LDA gives half-Heusler ZrPdPb (remark: doubtful: the cell isn't fully relaxed) a bulk modulus B of 133 GPa.
r²SCAN predicts that hexagonal NbB2 has a bulk modulus B of 297 GPa.
MACE-MPA-0 (machine-learned potential) predicts that Ga2AlPS3 (space group Cm) has a bulk modulus B of 51 GPa.
PET-OMat-S (machine-learned potential) predicts that monoclinic NiPd7Al8 (space group Cm) has a bulk modulus B of 119 GPa.
PET-OMat-S+D3(BJ) (machine-learned potential) predicts that Ga2TeSe (space group P-6m2) has a bulk modulus B of 29 GPa.
PET-OMat-S (machine-learned potential) predicts that tetragonal PtFe2CoNi (space group P4mm) has a bulk modulus B of 183 GPa.
MACE-MPA-0 (machine-learned potential) predicts that Mn3Zn11 (space group Immm) has a bulk modulus B of 76 GPa.
MACE-MPA-0 (machine-learned potential) predicts that rhombohedral Lu4AuCu2Ga (space group R-3m) (at the lattice parameters of Sc4AuCu2Ga) has a bulk modulus B of 132 GPa.
MACE-MPA-0 (machine-learned potential) gives monoclinic PdNiCu3 (space group C2/c) a bulk modulus B of 150 GPa.
PET-MAD-S 1.6 (machine-learned potential) gives AuCuS (space group Cmcm) a bulk modulus B of 61 GPa.
r²SCAN predicts that rhombohedral LiNbO3 (space group R-3c) (at the lattice parameters of LiUO3) has a bulk modulus B of 55 GPa. Measurements on unstrained LiNbO3 (R3c) find a bulk modulus of 112 GPa.
r²SCAN gives cubic RuCuP (space group F-43m) (at the lattice parameters of RuPtP) a bulk modulus B of 140 GPa.
PET-MAD-S 1.6 (machine-learned potential) gives rhombohedral C3Ge12Si (space group R3m) a bulk modulus B of 89 GPa.
PET-OMat-S (machine-learned potential) predicts that tetragonal LaPtGa3 (space group I4mm) has a bulk modulus B of 85 GPa.
r²SCAN predicts that tetragonal BeMgO2 (space group I-42d) has a bulk modulus B of 165 GPa.
GGA-PBEsol predicts that cubic AgInSn (space group F-43m) has a bulk modulus B of 64 GPa.
GGA-PBEsol gives EuCd (space group Pnma) a bulk modulus B of 29 GPa.
PET-OMat-S (machine-learned potential) gives tetragonal Mn2Ti2CSi2 (space group I4/mmm) a bulk modulus B of 165 GPa.
HSE gives orthorhombic Ta4IrZn3 (space group Pmmm) a bulk modulus B of 191 GPa.
r²SCAN+D3(BJ) gives trigonal AsS2 (space group P-3m1) a bulk modulus B of 42 GPa.
r²SCAN gives trigonal CsGeO6Br (space group P312) a bulk modulus B of 64 GPa.
LDA gives tetragonal Pd6NiBi (space group P4/mmm) a bulk modulus B of 190 GPa.
SevenNet-l3i5 (machine-learned potential) gives tetragonal ZrMoNi2Ge4 (space group P4mm) (remark: doubtful: it relaxed to a cell whose proportions differ from the given one's by over 8%) a bulk modulus B of 138 GPa.
PET-OMat-S (machine-learned potential) gives InAlNSb (space group P21/m) a bulk modulus B of 52 GPa.